We ran RPBE//r2SCAN+rVV10 on the etch step (*O)2SiF2 + HF(g) + HF(g) → (*O)SiF3 + *OH + HF(g) (HF breaking the Si-O back bond, with a second HF as the proton's relay) on (0001)-oriented α-quartz (SiO2) with surface fluorine at an areal density of 9.7 atoms/nm² (1.44 nm² slab model) (remark: not checked against measurements) and found that its total binding energy of the two coadsorbed reactants relative to the free molecules and surface (negative if bound) is -0.12 eV, its reaction energy from separated reactants to separated products is 0.28 eV, its ΔE on going from isolated reactants to isolated products at the preferred site among those tested is -0.08 eV and its relative energy of the adsorbed product state (separated reactants = 0) is 0.27 eV.
We ran HSE06-D3(BJ)//r2SCAN+rVV10 with a CCSD(T) cluster correction on the etch step (*N)2(*NH)Ge(NH2) + HF(g) + H2O(g) → (*N)2(*NH)GeF + H2O(g) + NH3(g) (HF replacing NH2, with H2O as the proton's relay; Ge in place of the reacting Si atom) on β-phase Si3N4 (0001) surface functionalized with NH2 at 6.0 groups/nm² and NH at 6.0 groups/nm² (1.50 nm² slab model) (remark: not checked against measurements) and found that its total binding energy of the two coadsorbed reactants relative to the free molecules and surface (negative if bound) is -1.17 eV, its reaction energy from separated reactants to separated products is -0.52 eV, its relative energy of the adsorbed product state (separated reactants = 0) is -1.23 eV and its total desorption energy of the two gaseous products is 0.71 eV.
We ran HSE06-D3(BJ)//r2SCAN+rVV10 on the etch step (*O)(*Si)(*SiH)SiF + HF(g) + H2O(g) → (*O)(*Si)SiF2 + *SiH2 + H2O(g) (HF breaking the Si-Si dimer bond, with H2O as the proton's relay; O inserted in one of its back bonds) on mono-H-terminated Si(100)-(2×1) (one H bonded to each dimer atom) (A = 1.18 nm² per surface cell) (remark: not checked against measurements) and found that its total binding energy of the two co-adsorbed molecules before reaction (negative if bound) is -0.81 eV, its reaction energy from the separated reactants to the separated products is -1.73 eV, its reaction energy with products still adsorbed, relative to the separated reactants is -1.93 eV and its reaction energy of the product desorption step is 0.20 eV.